Cr$_2$GaSe$_4$ [Fd$\bar{3}$m]; DFT (PBE); volume 22.1 Å³/atom
Br$_4$Cs$_2$KLi [I$\bar{4}$2m]; a learned potential, harmonic, on a structure that the potential relaxed and DFT didn't; lowest optical phonon at Γ (negative if imaginary) by a learned potential 46 cm⁻¹; highest phonon at Γ without the LO shift by a learned potential 267 cm⁻¹; lowest phonon among the waves that double the cell (negative if imaginary) by a learned potential -33 cm⁻¹; most imaginary phonon (negative, or 0 if there is none) by a learned potential -33 cm⁻¹; top of the phonon spectrum by a learned potential 289 cm⁻¹